Computed values

Q: What does PBEsol give for HfZr2N3 (space group I4/mmm)?
A: The phonon-limited resistivity at 300 K along the best direction is 11.88 μΩ cm, the ratio of the highest to the lowest resistivity by direction is 1.50 and the resistivity at 300 K of a square wire 8 nm wide is 20.0 μΩ cm.

Task: estimate the PBEsol result for Ti$_2$SiAs$_3$ (space group P$\bar{4}$m2, tetragonal).
Answer: phonon-limited resistivity at 300 K along the best direction 22.79 μΩ cm, ratio of the highest to the lowest resistivity by direction 5.80, phonon-limited resistivity at 77 K by Ziman's formula 4.02 μΩ cm, rise of the phonon-limited resistivity with temperature at 300 K 0.38 % per K, Drude lifetime of the electrons at 300 K 13.0 fs and plasma energy in PBEsol 3.46 eV

Task: estimate the PBEsol result for Li$_4$Ni$_5$Al$_9$ (space group P$\bar{3}$m1, trigonal).
Answer: phonon-limited resistivity at 300 K along the best direction 6.99 μΩ cm, ratio of the highest to the lowest resistivity by direction 1.50, phonon-limited resistivity at 77 K by Ziman's formula 0.72 μΩ cm, rise of the phonon-limited resistivity with temperature at 300 K 0.411 % per K, Drude lifetime of the electrons at 300 K 20.0 fs and plasma energy in PBEsol 5.58 eV

Q: What does PBEsol give for Zr$_2$NH$_2$ (space group P$\bar{3}$m1, trigonal)?
A: The phonon-limited resistivity at 300 K along the best direction is 13.06 μΩ cm, the ratio of the highest to the lowest resistivity by direction is 1.25, the phonon-limited resistivity at 77 K by Ziman's formula is 1.39 μΩ cm, the rise of the phonon-limited resistivity with temperature at 300 K is 0.44 % per K, the Drude lifetime of the electrons at 300 K is 8.1 fs and the plasma energy in PBEsol is 6.34 eV.

Q: What does PBEsol give for LuAuGe (space group P63mc)?
A: The phonon-limited resistivity at 300 K along the best direction is 55.93 μΩ cm, the ratio of the highest to the lowest resistivity by direction is 2.33, the phonon-limited resistivity at 77 K by Ziman's formula is 14.23 μΩ cm, the rise of the phonon-limited resistivity with temperature at 300 K is 0.35 % per K, the Drude lifetime of the electrons at 300 K is 24.8 fs and the plasma energy in PBEsol is 1.69 eV.

Task: estimate the PBEsol result for MgNi$_3$Be$_2$ (space group P4/mmm, tetragonal).
Answer: phonon-limited resistivity at 300 K along the best direction 3.85 μΩ cm, ratio of the highest to the lowest resistivity by direction 1.34, phonon-limited resistivity at 77 K by Ziman's formula 0.49 μΩ cm, rise of the phonon-limited resistivity with temperature at 300 K 0.41 % per K, Drude lifetime of the electrons at 300 K 29.1 fs and plasma energy in PBEsol 6.03 eV

Q: What does PBEsol give for PbTaS2 (space group P63/mmc)?
A: The phonon-limited resistivity at 300 K along the best direction is 14.32 μΩ cm, the ratio of the highest to the lowest resistivity by direction is 2.95, the phonon-limited resistivity at 77 K by Ziman's formula is 3.43 μΩ cm, the rise of the phonon-limited resistivity with temperature at 300 K is 0.36 % per K, the Drude lifetime of the electrons at 300 K is 12.9 fs and the plasma energy in PBEsol is 4.54 eV.

Q: What does PBEsol give for Li$_7$Pd$_2$ (space group P$\bar{3}$m1, trigonal)?
A: The phonon-limited resistivity at 300 K along the best direction is 12.09 μΩ cm, the ratio of the highest to the lowest resistivity by direction is 1.20, the phonon-limited resistivity at 77 K by Ziman's formula is 2.09 μΩ cm, the rise of the phonon-limited resistivity with temperature at 300 K is 0.38 % per K, the Drude lifetime of the electrons at 300 K is 14.5 fs and the plasma energy in PBEsol is 4.98 eV.

Q: What does PBEsol give for CsSc$_3$Bi$_2$Te$_2$ (space group R$\bar{3}$m, rhombohedral)?
A: The phonon-limited resistivity at 300 K along the best direction is 39.00 μΩ cm, the ratio of the highest to the lowest resistivity by direction is 3.95, the phonon-limited resistivity at 77 K by Ziman's formula is 8.67 μΩ cm, the rise of the phonon-limited resistivity with temperature at 300 K is 0.36 % per K, the Drude lifetime of the electrons at 300 K is 27.8 fs and the plasma energy in PBEsol is 1.84 eV.

Task: estimate the PBEsol result for NaSnTa$_2$S$_4$ (space group P3m1, trigonal).
Answer: phonon-limited resistivity at 300 K along the best direction 28.61 μΩ cm and ratio of the highest to the lowest resistivity by direction 12.01

Q: What does PBEsol give for L12 LaPd$_3$?
A: The phonon-limited resistivity at 300 K along the best direction is 7.44 μΩ cm, the ratio of the highest to the lowest resistivity by direction is 1.00, the phonon-limited resistivity at 77 K by Ziman's formula is 1.42 μΩ cm, the rise of the phonon-limited resistivity with temperature at 300 K is 0.35 % per K, the Drude lifetime of the electrons at 300 K is 31.4 fs and the plasma energy in PBEsol is 4.58 eV.

Task: estimate the r2SCAN result for ZrGeTe (space group P4/nmm, tetragonal).
Answer: phonon-limited resistivity at 300 K along the best direction 14.17 μΩ cm